Calculated properties

- Pt2Mg4LaCa (Amm2): r²SCAN C11 86.9 GPa, C12 49.7 GPa, C13 32.8 GPa, C22 86.7 GPa, C23 46.8 GPa, C33 92.3 GPa